| formula | symmetry | system | theory | remark | ³¹P Fermi contact hyperfine constant [MHz] | axial hyperfine parameter b of phosphorus-31 (with A∥ = a + 2b) [MHz] |
|---|---|---|---|---|---|---|
| Ga1 P1 | - | v_Ga-v_P complex, charge -3, spin 1/2, about Cs symmetry, nucleus: P with 4 Ga at 2.35 to 2.39 Å, 2.39 Å from the atom with the most spin, mean of 2 alike | r2SCAN on HSE06 geometries | the isotropic part lacks core polarization | 130 | 14.8 |
| In1 P1 | - | O_P, charge 0, spin 1/2, about Td symmetry, nucleus: P with 4 In at 2.56 to 2.57 Å, 8.32 Å from the atom with the most spin, mean of 12 alike | PBEsol on HSE06 geometries | the isotropic part lacks core polarization; in a test radical the isotropic part was over 25% off the all-electron value | 25.8 | 1.86 |
| α-quartz SiO2 | - | C_Si-P_Si complex, charge 0, spin 1/2, about C1 symmetry, nucleus: P with 4 O at 1.45 to 1.58 Å, part of the defect, 4.01 Å from the atom with the most spin | PBEsol on HSE06 geometries | this charge is never the stable one; the isotropic part lacks core polarization; in a test radical the isotropic part was over 25% off the all-electron value | 3.49 | 0.39 |
| 4H-SiC | - | P_C-v_C complex, 4H polytype, charge +2, spin 1/2, on the quasi-cubic site of C and the quasi-cubic site of C, about C1 symmetry, nucleus: P with 4 Si at 2.16 to 2.21 Å, part of the defect, 3.56 Å from the atom with the most spin | r2SCAN on HSE06 geometries | the isotropic part lacks core polarization | -3.31 | 3.90 |
| β-Si3N4 | P63/m | B on Si's site next to P on Si's site, charge +1, spin 1/2, about C1 symmetry, nucleus: P with 4 N at 1.65 to 1.67 Å, part of the defect, 4.1 Å from the atom with the most spin | DD-PBE0 on HSE06 geometries | the isotropic part lacks core polarization | -4.09 | 0.36 |